crystal  space group  case  theory  remark  result
Bi5SbSeTe8  -  freestanding sheet, -0.75% uniaxial strain along a shortest lattice vector  PBE0@PBE  -  electron affinity 4.0 eV
Ti4VAl2B3  R-3m  -  GGA-PBE  -  unit cell dimension a 3.121 Å; unit cell dimension c 49.62 Å
TiNb2CN2  P3m1  -  GGA-PBEsol  -  electronic DOS in a window of about ±0.2 eV centered on the Fermi energy 0.445 states/eV per atom
HZO  R-3m  -  GGA-PBEsol  without LO-TO splitting  maximum zone-center phonon frequency (no LO-TO splitting) 589 1/cm
SrGa2  P6/mmm  -  SevenNet-0 (machine-learned potential)  -  volume per atom 26 A^3/atom
Mg3Cu2P2S  P4/mmm  -  GGA-PBEsol  -  electronic DOS in a window of about ±0.2 eV centered on the Fermi energy 0.426 states/eV per atom
WMoO6  -  freestanding sheet, -2% biaxial strain in its plane  HSE  doubtful  electron affinity 7.6 eV
Al2PAs  R3m  +2.25% biaxial strain in the (11-20) plane, other dimensions held  GGA-PBEsol  -  average nearest-neighbor distance 2.428 Å; shortest bond length from As to its first coordination sphere 2.461 Å; distance from As to its farthest first-shell neighbor 2.504 Å
InSbSe2Te  R3m  +2% biaxial strain in the (0001) plane  PBE+D3(BJ)  -  lowest ω_opt(Γ) (< 0 if imaginary) 45.63 1/cm
GaAlAsSb  R3m  -2% uniaxial strain along [0001]  GGA-PBEsol  without LO-TO splitting  maximum zone-center phonon frequency (no LO-TO splitting) 326 1/cm
cubic CsPbBr3  Pm-3m  +3% uniaxial strain along [110]  DFT-LDA  -  calculated minimum vertical band gap 1.412 eV
W2PtNi  Pmmm  +0.5% biaxial strain in the (001) plane  GGA-PBE  without LO-TO splitting  maximum zone-center phonon frequency (no LO-TO splitting) 216 1/cm